Simulation summary

Compound, Space group, Case, Method, Result, experiment
CuAu-I-type MnPt, -, -, r2SCAN, density of states N(E) averaged over approximately E_F ± 0.4 eV 0.338 states/eV per atom; largest atomic spin magnetic moment 4.109 μB, "ordered moment = 4.3 μB (tetragonal, for Mn, 290 K)"
intermetallic Mg2Y2Ag3Au, "I4mm, no. 107", -, PBEsol, density of states N(E) averaged over approximately E_F ± 0.4 eV 0.587 states/eV per atom; maximum zone-centre vibrational frequency of the computational cell 224.9 1/cm; formation energy referenced to the P4/mmm phases of MgYAu2 and MgYAg2 -6.115 meV atom⁻¹, -
ZrTi3Co4Si4 (zirconium titanium cobalt silicide), "I4mm, no. 107", -, LDA, density of states N(E) averaged over approximately E_F ± 0.4 eV 0.764 states/eV per atom, -
Ba2CuPdSn6, Amm2, -, PBEsol, density of states N(E) averaged over approximately E_F ± 0.4 eV 0.340 states/eV per atom; arithmetic mean of the Voigt and Reuss shear moduli 28.96 GPa; polycrystalline Young's modulus (Hill) 74.76 GPa; maximum zone-centre vibrational frequency of the computational cell 183.1 1/cm; formation energy referenced to the I4mm phases of BaPdSn3 and BaCuSn3 -2.534 meV atom⁻¹; Poisson's ratio (Voigt–Reuss–Hill average) 0.291, -
PdPtNi2GeSi, P4mm, -, r2SCAN+rVV10, density of states N(E) averaged over approximately E_F ± 0.4 eV 0.197 states/eV per atom, -
cubic ReO3, -, -, HSE06, density of states N(E) averaged over approximately E_F ± 0.4 eV 0.176 states/eV per atom, -
IrSi2 (iridium silicide), "Cmce, no. 64", -, r2SCAN+SOC, density of states N(E) averaged over approximately E_F ± 0.4 eV 0.217 states/eV per atom, -
Ba4SbAs, "Cmcm, no. 63", -, r2SCAN+SOC, density of states N(E) averaged over approximately E_F ± 0.4 eV 0.559 states/eV per atom; formation energy referenced to the I4/mmm phases of Ba2As and Ba2Sb 13.50 meV atom⁻¹, -
intermetallic Sc3Cu2In, "P4/mmm, no. 123", -, PBEsol, density of states N(E) averaged over approximately E_F ± 0.4 eV 0.857 states/eV per atom; maximum zone-centre vibrational frequency of the computational cell 240.6 1/cm, -
Hf4S5Te3, "Pm, no. 6", -0.8% uniaxial strain along [100], rVV10, density of states N(E) averaged over approximately E_F ± 0.4 eV 0.161 states/eV per atom; strain energy per atom 0.516 meV atom⁻¹; tension-positive uniaxial stress -0.787 GPa, -
Ta5W, P2/m, -, LDA, density of states N(E) averaged over approximately E_F ± 0.4 eV 1.143 states/eV per atom, -
Ba4Zn3AgGe4 (barium zinc silver germanide), "I-42m, no. 121", -, HSE06, density of states N(E) averaged over approximately E_F ± 0.4 eV 0.289 states/eV per atom, -
HfNb3Ru2N6 (hafnium niobium ruthenium nitride), "P3m1, no. 156", -, r2SCAN, density of states N(E) averaged over approximately E_F ± 0.4 eV 0.526 states/eV per atom, -
La3Y3InGa2Ge3, "C2, no. 5", -, LDA, density of states N(E) averaged over approximately E_F ± 0.4 eV 0.719 states/eV per atom, -
Ti3Mo2Zr3C8 (titanium molybdenum zirconium carbide), "P3m1, no. 156", -, BEEF-vdW, density of states N(E) averaged over approximately E_F ± 0.4 eV 0.550 states/eV per atom, -
La2SeO, "P4/mmm, no. 123", -, r2SCAN, density of states N(E) averaged over approximately E_F ± 0.4 eV 0.534 states/eV per atom, -